compound	symmetry	functional	result
NiTi3Sb2(PO4)6	R3	r2SCAN+U	nearest neighbours (P–O) 1.51 Å; nearest neighbours (Ti–O) 1.92 Å; nearest neighbours (Ni–O) 1.95 Å; nearest neighbours (Sb–O) 2.01 Å
EuSbO2I	Cmcm	r2SCAN	nearest neighbours (Sb–O) 2.11 Å; nearest neighbours (Eu–O) 2.52 Å; nearest neighbours (Eu–I) 3.40 Å
FeCuZn4	Cmmm	r2SCAN	nearest neighbours (Cu–Zn) 2.55 Å; nearest neighbours (Fe–Zn) 2.55 Å
Ca4Mn3SbO12	P-1	r2SCAN+U	nearest neighbours (Mn–O) 1.93 Å; nearest neighbours (Sb–O) 1.97 Å; nearest neighbours (Ca–O) 2.31 Å
Ag8VS6	Pmn21	r2SCAN	nearest neighbours (V–S) 2.23 Å; nearest neighbours (Ag–S) 2.43 Å
CsTlAg2Br6	R3	r2SCAN+rVV10	nearest neighbours (Tl–Br) 2.79 Å; nearest neighbours (Ag–Br) 2.82 Å; nearest neighbours (Cs–Br) 3.44 Å
C13H17BrCl2N2OPtS	P-1	r2SCAN+rVV10	nearest neighbours (Pt–Cl) 2.34 Å
CaCm(PO4)2	P-1	r2SCAN	nearest neighbours (P–O) 1.53 Å; nearest neighbours (Cm–O) 2.40 Å; nearest neighbours (Ca–O) 2.42 Å
K3NaNi2Cl9	P-3m1	r2SCAN+U	nearest neighbours (Ni–Cl) 2.31 Å; nearest neighbours (Na–Cl) 2.65 Å; nearest neighbours (K–Cl) 3.43 Å
HfVGa	Imma	r2SCAN	nearest neighbours (V–V) 2.58 Å; nearest neighbours (V–Ga) 2.62 Å; nearest neighbours (Hf–V) 3.01 Å
La4Pb3	I-43d	r2SCAN	nearest neighbours (La–Pb) 3.28 Å
Li3Fe(BO3)2	P-1	r2SCAN+U	nearest neighbours (B–O) 1.34 Å; nearest neighbours (Fe–O) 1.86 Å; nearest neighbours (Li–O) 1.90 Å
C2HAg2ClN2S2	P21/c	r2SCAN+rVV10	nearest neighbours (C–H) 1.09 Å; nearest neighbours (C–N) 1.30 Å; nearest neighbours (C–S) 1.72 Å; nearest neighbours (Ag–N) 2.22 Å; nearest neighbours (H–Cl) 2.54 Å
TlThF5	P21/c	r2SCAN	nearest neighbours (Th–F) 2.23 Å; nearest neighbours (Tl–F) 2.73 Å
Ca6ZnAl2	Immm	r2SCAN	nearest neighbours (Al–Al) 2.59 Å; nearest neighbours (Ca–Al) 3.16 Å; nearest neighbours (Ca–Zn) 3.30 Å
C16H26Cl2CoN2O2	P-1	r2SCAN+rVV10	nearest neighbours (H–O) 0.99 Å; nearest neighbours (N–H) 1.02 Å; nearest neighbours (H–C) 1.08 Å; nearest neighbours (C–C) 1.39 Å; nearest neighbours (Co–O) 2.09 Å; nearest neighbours (H–Cl) 2.10 Å
CaMgZn	Pnma	r2SCAN	nearest neighbours (Mg–Zn) 2.83 Å; nearest neighbours (Ca–Zn) 3.18 Å
La3InSe6	Cmc21	r2SCAN+rVV10	nearest neighbours (In–Se) 2.56 Å; nearest neighbours (La–Se) 2.93 Å
Li4CrGeO6	C2	r2SCAN+U	nearest neighbours (Cr–O) 1.85 Å; nearest neighbours (Ge–O) 1.88 Å; nearest neighbours (Li–O) 2.01 Å
Sr3Ag3Sn8	C2/m	r2SCAN	nearest neighbours (Ag–Sn) 2.78 Å; nearest neighbours (Sn–Sn) 3.02 Å; nearest neighbours (Sr–Sn) 3.47 Å
LiAgSr2Br6	R3	r2SCAN+rVV10	nearest neighbours (Li–Br) 2.69 Å; nearest neighbours (Ag–Br) 2.82 Å; nearest neighbours (Sr–Br) 3.01 Å
VNi6In	P4/mmm	r2SCAN	nearest neighbours (Ni–Ni) 2.45 Å; nearest neighbours (V–Ni) 2.45 Å; nearest neighbours (Ni–In) 2.55 Å
BS2F3	C2/c	r2SCAN+rVV10	nearest neighbours (B–F) 1.31 Å; nearest neighbours (S–S) 1.97 Å
Rb3SbH2	P-1	r2SCAN+rVV10	nearest neighbours (Sb–H) 1.74 Å; nearest neighbours (Rb–H) 2.92 Å
Y2MoRu5B2	P4/mbm	r2SCAN	nearest neighbours (Ru–B) 2.24 Å; nearest neighbours (Mo–Ru) 2.66 Å; nearest neighbours (Y–B) 2.78 Å
Rb2CaVCl6	Fm-3m	r2SCAN+U+rVV10	nearest neighbours (V–Cl) 2.48 Å; nearest neighbours (Ca–Cl) 2.66 Å; nearest neighbours (Rb–Cl) 3.64 Å
Rb3Ca2UO6	C2/m	r2SCAN+U	nearest neighbours (U–O) 2.18 Å; nearest neighbours (Ca–O) 2.41 Å; nearest neighbours (Rb–O) 2.85 Å
La3Ni2Cu3	Cmcm	r2SCAN	nearest neighbours (Ni–Cu) 2.44 Å; nearest neighbours (La–Ni) 2.94 Å; nearest neighbours (La–Cu) 2.98 Å
DyIr2Si2	P4/nmm	r2SCAN	nearest neighbours (Ir–Si) 2.35 Å; nearest neighbours (Dy–Ir) 3.12 Å
Rb3RuO5	P3121	r2SCAN	nearest neighbours (Ru–O) 1.76 Å; nearest neighbours (Rb–O) 2.75 Å
CaLaY2Te4	P2/m	r2SCAN+rVV10	nearest neighbours (Y–Te) 3.06 Å; nearest neighbours (Ca–Te) 3.15 Å; nearest neighbours (La–Te) 3.20 Å
Ca2Ir2Ga	Immm	r2SCAN	nearest neighbours (Ir–Ga) 2.54 Å; nearest neighbours (Ca–Ir) 3.00 Å